Task: estimate the r2SCAN meta-GGA result for an In atom (bonded to 5 O; to 6 O without the defect; 2.19 Å from the defect) at an O vacancy (charge +2; the missing O was bonded to 3 In and 1 Ga; nearest metals Ga at 2.2 Å, In at 2.2 Å, In at 2.3 Å, In at 2.6 Å and Ga at 3.4 Å) in InGaZnO4 (amorphous) (remark: not checked against measurements; a learned potential made the glass; without the cell's charged background, about 0.2 eV higher per unit of positive charge; with the core hole its sign may differ).
Answer: initial-state indium 1s core-electron binding energy minus its mean value in the film without defects -0.08 eV and initial-state In 1s core-level binding energy shift relative to the same atom in the defect-free structure 0.34 eV

Task: estimate the r2SCAN meta-GGA result for an In atom (bonded to 6 O; to 5 O without the defect; 3.04 Å from the defect) at an O vacancy (charge 0; the missing O was bonded to 3 In; nearest metals In at 1.8 Å, In at 1.8 Å, In at 3.0 Å, In at 3.2 Å and In at 3.5 Å) in amorphous In-Ga-Zn-O (In:Ga:Zn = 10:1:1) (remark: not checked against measurements; a learned potential made the glass; with the core hole its sign may differ).
Answer: initial-state indium 1s core-electron binding energy minus its mean value in the film without defects 0.15 eV and initial-state In 1s core-level binding energy shift relative to the same atom in the defect-free structure 0.22 eV